Computed values

Calculations on CaZrRuO6 (P-31c) (at 300 K) with r2SCAN yield a frequency ω at which the normalized cumulative κL reaches 50% of 56 cm-1 and a frequency ω at which the normalized cumulative κL reaches 90% of 168 cm-1.